First-principles data

With r2SCAN+rVV10 and r2SCAN, we obtain for C2H6SeSCl2 (P21, #4) a strongest IR peak position of 199 cm⁻¹, a maximum IR mode intensity of 288 km/mol, an infrared intensity sum of 1402 km/mol and a max. polar LO freq. of 3165 cm⁻¹.